Simulation summary

Pb$_{2}$GeSi$_{3}$C$_{3}$Sn$_{3}$ in Cm, no. 8 | MS2 (remark: doubtful: it includes the strain energy of another functional's geometry) | energy of mixing ΔE$_{mix}$ (reference states: GeSiCSn and PbSiCSn, both in space group Cm) 62.5 meV per atom